First-principles data

Calculations on Ni₄Ti₂HfSb₄ in Ama2 (using the HfTi₂Pt₄Sb₄ cell parameters) with GGA-PBEsol yield a me* of 0.62 m_e. With GGA-PBEsol, we obtain for In₂Mg in I4/mmm (uniaxial [110] strain of +3%) a cell parameter a of 3.303 Å, a lattice parameter c of 13.02 Å, a density of 5.945 g/cc, a mean nearest-neighbor separation of 3.107 Å, a minimum first-shell coordination distance d_min of In of 3.107 Å and a maximum first-shell In–neighbour separation r_max of 3.303 Å. Calculations on TaK₂SBr₅ in I4mm with PET-OMAD-S (machine-learned potential) (remark: without LO-TO splitting) yield an ω_max(Γ) of 462 cm-1. Calculations on CaPd4In2Sn in R-3m with HSE03 yield a theoretical band-gap energy of 0.00 eV. Calculations on Ru₄SiGe in Pmc2₁ with r²SCAN yield a ΘD (elastic) of 439.9 K. Calculations on C₁₇H₁₅NO₄ in P1 (+2% (001) biaxial strain, out-of-plane dimension fixed) with B3LYP yield a theoretical band-gap energy of 3.76 eV. With HSE06+D3(BJ), we obtain for C₇H₃F₂N in P2₁/m (at a pressure of 3 GPa) a minimum optical phonon frequency ω_min at the Γ point (imaginary modes negative) of 43.45 cm-1. Calculations on In3Ga2BSb6 in P3m1 (-2% biaxial strain in the (11-20) plane) with PET-OMat-S (machine-learned potential) yield a cell volume per atom of 30.5 Å³ per atom.